Calculations on the reaction AsH3(g) → AsH2* + H* (dissociative adsorption) at the two atoms of one dimer (bare Si and bare Si) on clean Si(001)-(2×1) surface, εxx = εyy = +1.5% (2.44 nm² cell) with r²SCAN+rVV10 yield a As-Si distance at the transition state (a bond that the reaction forms) of 2.40 Å, a H-Si distance at the transition state (a bond that the reaction forms) of 2.15 Å, a As-H distance at the transition state (a bond that the reaction breaks) of 1.63 Å and a lower bound on the transition state's imaginary frequency of 848 cm-1.

Calculations on the reaction AsH3(g) → AsH2* + H* (dissociative adsorption) at the two atoms of one dimer (bare Si and bare Si) on clean Si(001)-(2×1) with a single substitutional Ga in the top layer, at the nearest equivalent site not directly bonded to the reaction site (2.36 nm² cell) with r²SCAN+rVV10 yield a As-Si distance at the transition state (a bond that the reaction forms) of 2.41 Å, a H-Si distance at the transition state (a bond that the reaction forms) of 2.18 Å, a As-H distance at the transition state (a bond that the reaction breaks) of 1.62 Å and a lower bound on the transition state's imaginary frequency of 829 cm-1.

With r²SCAN+rVV10, we obtain for the reaction AsH3(g) → AsH2* + H* (dissociative adsorption) at the two atoms of one dimer (bare Si and bare Si) on clean Si0.25Ge0.75(001)-(2×1) surface, pseudomorphically strained to Si (−3.0% strain) (2.36 nm² cell) (remark: one random arrangement of the alloy) a As-Si distance at the transition state (a bond that the reaction forms) of 2.40 Å, a H-Si distance at the transition state (a bond that the reaction forms) of 2.12 Å, a As-H distance at the transition state (a bond that the reaction breaks) of 1.64 Å and a lower bound on the transition state's imaginary frequency of 839 cm-1.

With r²SCAN+rVV10, we obtain for the reaction AsH3 → AsH2* + H* on bare Si0.5Ge0.5(100), with buckled dimers (p(2×2)) (1.22 nm² cell) (remark: one random arrangement of the alloy) a As-Si distance at the transition state (a bond that the reaction forms) of 2.38 Å, a H-Ge distance at the transition state (a bond that the reaction forms) of 1.92 Å, a As-H distance at the transition state (a bond that the reaction breaks) of 1.75 Å, a lower bound on the transition state's imaginary frequency of 738 cm-1 and a zero-point correction to the transition-state energy (relative to the separated reactants) of -0.04 eV.